Calculated properties

## aqueous ligand substitution [WO2(OH)2(H2O)2] + C2H4O2 → [WO2(C2H3O2)(OH)(H2O)2] + H2O, ligand, in any protonation state: acetate
PBE0-D3(BJ)/SMD//B3LYP-D4 with 12 explicit outer waters results
remark: not checked against measurements, and ωB97M-V/SMD's mean absolute error on binding constants is 2.5 log units
log K value for the reaction at 25 °C: 1.5

## the aqueous equilibrium [NbO(C2H3O2)(OH)2(H2O)2] + C2H4O2 ⇌ [NbO(C2H3O2)(C2H4O2)(OH)2(H2O)] + H2O, ligand, in any protonation state: acetate
LC-ωPBE-D3(BJ)/SMD//B3LYP-D4 with no outer waters results
remark: not checked against measurements, and ωB97M-V/SMD's mean absolute error on binding constants is 9.3 log units
log K value for the reaction at 25 °C: -1.5

## [TeO(H3SiO4)(OH)4]⁻ + H4SiO4 = [TeO(H3SiO4)2(OH)3]⁻ + H2O (aqueous), ligand, in any protonation state: silicate
r²SCAN-D4/SMD//B3LYP-D4 with 12 explicit outer waters results
remark: not checked against measurements, and ωB97M-V/SMD's mean absolute error on binding constants is 2.5 log units
log K value for the reaction at 25 °C: 0.7

## [TaO(H3SiO4)(OH)3(H2O)]⁻ + H4SiO4 = [Ta(H3SiO4)2(OH)4]⁻ + H2O (aqueous), ligand, in any protonation state: silicate
r²SCAN-D4/SMD//B3LYP-D4 with no outer waters results
remark: not checked against measurements, and ωB97M-V/SMD's mean absolute error on binding constants is 9.3 log units
log K value for the reaction at 25 °C: 5.5